Calculated properties

Hf2CAs (R3m, no. 160)
functional: r2SCAN
density of states N(E) averaged over approximately EF ± 0.2 eV: 0.484 states/eV per atom
avg. Fermi velocity vF: 4.391 10⁵ m/s
Drude plasma energy ħω_p averaged over directions: 4.113 eV
basal-plane Drude plasma energy ħω_p: 4.532 eV
unscreened plasma frequency along c: 3.112 eV
mean ρ0 × λ over crystal directions: 14.15 10⁻¹⁶ Ω m²

Ba2TaSnO6 (P4/mmm)
functional: r2SCAN-L
density of states N(E) averaged over approximately EF ± 0.2 eV: 0.100 states/eV per atom

Pt3Rh (Pm-3m), at 4 GPa
functional: MS0
density of states N(E) averaged over approximately EF ± 0.2 eV: 1.608 states/eV per atom
avg. Fermi velocity vF: 3.452 10⁵ m/s

Al6TaNb (P4/mmm, no. 123)
functional: MS2
remark: doubtful: the average over energy may be far from the value at the Fermi level itself, and can even change the other way
density of states N(E) averaged over approximately EF ± 0.2 eV: 0.137 states/eV per atom

Ni2YSi2 (I4/mmm, no. 139), (110) plane strained biaxially by -1%
functional: r2SCAN+SOC
density of states N(E) averaged over approximately EF ± 0.2 eV: 0.567 states/eV per atom
energy difference ΔE with respect to the unstrained lattice: 2.304 meV per atom
mean in-plane stress σ∥ (positive = tensile): -2.471 GPa

Al3Ni2 (Cmmm)
functional: rev-vdW-DF2
density of states N(E) averaged over approximately EF ± 0.2 eV: 0.381 states/eV per atom

Sn4GePb3 (Pmm2)
functional: HSE03
density of states N(E) averaged over approximately EF ± 0.2 eV: 0.151 states/eV per atom

trigonal BaSi2, (0001) plane strained biaxially by +1.5%
functional: HSE06
density of states N(E) averaged over approximately EF ± 0.2 eV: 0.207 states/eV per atom
avg. Fermi velocity vF: 6.134 10⁵ m/s
energy difference ΔE with respect to the unstrained lattice: 4.849 meV per atom
mean in-plane stress σ∥ (positive = tensile): 2.000 GPa